crystal & symmetry & functional & volume per atom [Å^3/atom] \\
\hline
hafnium zirconium carbide (HfZrC₂) & P6₃/mmc & DFT-PBEsol & 12.5 \\
SnTi₂SiO₈ & Imm2 & SevenNet-0+D3(BJ) (machine-learned potential) & 10.3 \\
lanthanum iron silicide (LaFeSi) & P4/nmm & DFT (r2SCAN) & 20.1 \\
intermetallic Co₃Ni & P6₃/mmc & DFT-PBEsol & 10.3 \\